(1 0 1)-oriented Sc2RuZn2 surface in I4/mmm, no. 139, Sc-terminated, with Zn beneath by r²SCAN -> isotropic surface stress f (tensile positive) 1.5 N/m
(0 1 1)-oriented ZnMnScS4 surface in Imma, no. 74, terminated by half a plane of Mn, with Zn beneath by r²SCAN -> isotropic surface stress f (tensile positive) -0.4 N/m
(2 0 1)-oriented α-As2Te3 surface in C2/m, no. 12, Te-terminated, with Te and As beneath by r²SCAN+rVV10 -> isotropic surface stress f (tensile positive) 0.4 N/m
(0 1 0)-oriented Pd5Te surface in C2/m, no. 12, Pd5Te-terminated, with Pd5Te beneath by r²SCAN -> isotropic surface stress f (tensile positive) 2.0 N/m
(10-14)-oriented RbCeSe2 surface in R-3m, no. 166, Se-terminated, with RbCe beneath by r²SCAN+rVV10 -> isotropic surface stress f (tensile positive) 0.4 N/m
(0 1 0)-oriented LaNiSn2 surface in Cmcm, no. 63, Sn-terminated, with La beneath by r²SCAN -> isotropic surface stress f (tensile positive) 0.5 N/m
tetragonal Ba2YCu3O6 in P4/mmm, (101) surface, ending in CuO over Ba by r²SCAN -> isotropic surface stress f (tensile positive) 1.6 N/m
Ba2SrWO6 in R-3, (0001) surface, ending in half a plane of Sr over Ba by r²SCAN -> isotropic surface stress f (tensile positive) 1.5 N/m
(10-10)-oriented KMo3Te3 surface in P63/m, no. 176, Te-terminated, with K, Te and Mo beneath by r²SCAN+rVV10 -> isotropic surface stress f (tensile positive) 0.2 N/m
La2PtAl6Si4 in R-3m, (10-11) surface, ending in La over Al by r²SCAN -> isotropic surface stress f (tensile positive) 0.1 N/m
(10-10)-oriented Mg3Pt surface in P63/mmc, no. 194, terminated by half a plane of Mg, with Mg2Pt beneath by r²SCAN -> isotropic surface stress f (tensile positive) 2.1 N/m
(1 0 0)-oriented La3Ge3Cl2 surface in C2/m, no. 12, Cl-terminated, with Cl and La beneath by r²SCAN+rVV10 -> isotropic surface stress f (tensile positive) 0.1 N/m
(10-11)-oriented Zr5Ga3 surface in P63/mcm, no. 193, terminated by half a plane of Zr, with Ga, Zr, ZrGa, Zr, Ga and 2 Zr beneath by r²SCAN -> isotropic surface stress f (tensile positive) 1.3 N/m
La2InGa in P4/mmm, (102) surface, ending in La2InGa over La2InGa by r²SCAN -> isotropic surface stress f (tensile positive) 1.6 N/m
(0001)-oriented Ba2Sr3InAl5 surface in P-6m2, no. 187, terminated by half a plane of SrIn, with Ba beneath by r²SCAN -> isotropic surface stress f (tensile positive) 0.6 N/m
(1 0 0)-oriented ZrCr5P3 surface in P21/m, no. 11, Cr-terminated, with P beneath by r²SCAN -> isotropic surface stress f (tensile positive) 0.8 N/m
(10-10)-oriented Ba2Zn2Bi2O surface in P63/mmc, no. 194, terminated by Ba (out of 4 Ba), with Zn2O (out of Zn2Bi2O), 2 Bi (out of Zn2Bi2O), 3 Ba (out of 4 Ba) and Zn2Bi2O beneath by r²SCAN+rVV10 -> isotropic surface stress f (tensile positive) 0.2 N/m
(0 1 0)-oriented Ba2SiTe4 surface in P21/m, no. 11, Te-terminated, with Ba2SiTe2 beneath by r²SCAN+rVV10 -> isotropic surface stress f (tensile positive) 0.0 N/m
(0 1 1)-oriented CaV3Sb4 surface in Fmmm, no. 69, Sb-terminated, with Sb and V beneath by r²SCAN -> isotropic surface stress f (tensile positive) 0.1 N/m
(1 0 0)-oriented Pd2MnIn surface in Fm-3m, no. 225, terminated by half a plane of MnIn, with 2 Pd beneath by r²SCAN -> isotropic surface stress f (tensile positive) 1.8 N/m
Ti4CO in I41md, (110) surface, ending in 2 Ti over CO by r²SCAN -> isotropic surface stress f (tensile positive) 4.3 N/m
(0 1 0)-oriented CoBi3 surface in P21/c, no. 14, Bi-terminated, with 2 Bi beneath by r²SCAN+rVV10 -> isotropic surface stress f (tensile positive) 0.6 N/m
SrPdGa3 in Cmcm, (101) surface, ending in Ga over SrPdGa by r²SCAN -> isotropic surface stress f (tensile positive) 1.0 N/m
(2 0 -1)-oriented Cu2ZrTe2S surface in C2/m, no. 12, TeS-terminated, with Zr beneath by r²SCAN -> isotropic surface stress f (tensile positive) 0.4 N/m
(1 0 -1)-oriented Sb2Se3 surface in P21/m, no. 11, Se-terminated, with SbSe2 beneath by r²SCAN+rVV10 -> isotropic surface stress f (tensile positive) 0.1 N/m
Sm in Fm-3m, (100) surface, ending in Sm over Sm by r²SCAN -> isotropic surface stress f (tensile positive) 0.4 N/m
(3 1 -3)-oriented CrAsS4 surface in C2/m, no. 12, terminated by S (out of CrAsS4), with CrAsS3 (out of CrAsS4) and CrAsS4 beneath by r²SCAN+rVV10 -> isotropic surface stress f (tensile positive) -0.3 N/m
(10-10)-oriented Ba3Al5 surface in P63/mmc, no. 194, terminated by half a plane of Ba, with 2 Al beneath by r²SCAN -> isotropic surface stress f (tensile positive) 0.1 N/m
(0 1 1)-oriented Ba6Ge5N2 surface in Pmmn, no. 59, terminated by half a plane of Ba, with Ge beneath by r²SCAN -> isotropic surface stress f (tensile positive) 0.3 N/m
epsilon-Ti2N in P42/mnm, (001) surface, ending in Ti2N over Ti2N by r²SCAN -> isotropic surface stress f (tensile positive) 0.2 N/m
(1 1 0)-oriented AgNTe2 surface in Cmmm, no. 65, terminated by half a plane of Te, with Ag, pattern: 1 of 2 that end so beneath by r²SCAN+rVV10 -> isotropic surface stress f (tensile positive) -0.4 N/m
(0 1 0)-oriented LaGeS3 surface in P21/c, no. 14, terminated by half a plane of S, with half a plane of S, La, Ge, S, S, Ge, La and 2 S beneath by r²SCAN -> isotropic surface stress f (tensile positive) 0.0 N/m